| Compound | Space group | System | Functional | Remark | Result |
|---|---|---|---|---|---|
| FeN2 | No. 58 | (010) slab, 9.1 Å film | DFT-PBEsol | - | density of states within about 0.2 eV of the Fermi level 0.615 states/eV per atom; spin polarisation near the Fermi level -4.45 %; largest spin moment on one atom 0.851 μB |
| Co2PtAl3 | P4/mmm | (110) surface, 7.9 Å film | DFT-PBEsol | - | density of states within about 0.2 eV of the Fermi level 0.656 states/eV per atom; spin polarisation near the Fermi level -20.10 %; largest spin moment on one atom 0.783 μB |
| Mg2La3Au3Sn | No. 38 | - | r²SCAN+SOC | - | density of states within about 0.2 eV of the Fermi level 0.560 states/eV per atom |
| TaNb8 | No. 139 | (100) slab, 4.9 Å film | DFT-HSE06 | doubtful | density of states within about 0.2 eV of the Fermi level 0.609 states/eV per atom |
| Sn4SbP2 | No. 166 | - | TASK | doubtful | density of states within about 0.2 eV of the Fermi level 0.278 states/eV per atom |
| MnFe | No. 166 | - | OFR2 | - | density of states within about 0.2 eV of the Fermi level 1.130 states/eV per atom; mean Fermi velocity 4.008 10⁵ m/s; spin polarisation near the Fermi level 14.55 %; largest spin moment on one atom 0.927 μB |
| CaGa2Al | No. 62 | (001) slab, 16.7 Å film | DFT-r2SCAN | - | density of states within about 0.2 eV of the Fermi level 0.249 states/eV per atom |
| TaCu2Al | P4mm | (110) surface, 9.9 Å film | DFT (LDA) | - | density of states within about 0.2 eV of the Fermi level 0.540 states/eV per atom |
| YZr2Ga | Cmcm | (010) surface, 10.3 Å film | DFT-r2SCAN | - | density of states within about 0.2 eV of the Fermi level 1.122 states/eV per atom |
| V5Cr | No. 194 | (10-10) slab, 4.3 Å film | DFT-r2SCAN | - | density of states within about 0.2 eV of the Fermi level 1.477 states/eV per atom |
| Sc3Rh2In3 | No. 189 | (10-10) slab, 12.8 Å film | HISS | doubtful | density of states within about 0.2 eV of the Fermi level 0.457 states/eV per atom |
| Nb8Ni | No. 139 | (100) slab, 14.3 Å film | DFT-r2SCAN | - | density of states within about 0.2 eV of the Fermi level 1.071 states/eV per atom |
| B2 VRu | - | (110) slab, 4.2 Å film | DFT-PBEsol | - | density of states within about 0.2 eV of the Fermi level 1.149 states/eV per atom |
| V2Ga | - | (110)-oriented film, about 11 Å thick, with Al for the outermost Ga | DFT-PBEsol | - | density of states within about 0.2 eV of the Fermi level 1.149 states/eV per atom; spin polarisation near the Fermi level -7.35 %; largest spin moment on one atom 0.813 μB |
| IrCo2Ga | No. 216 | (110) slab, 4.1 Å film | DFT-PBEsol | - | density of states within about 0.2 eV of the Fermi level 1.285 states/eV per atom; largest spin moment on one atom 1.921 μB |
| VWFe2 | No. 123 | - | DFT-PBEsol | - | density of states within about 0.2 eV of the Fermi level 0.512 states/eV per atom; mean Fermi velocity 3.523 10⁵ m/s; shear modulus (Hill average) 126.9 GPa; Young's modulus (Hill average) 332.5 GPa; elastic constant C11 541.7 GPa; elastic constant C12 155.5 GPa |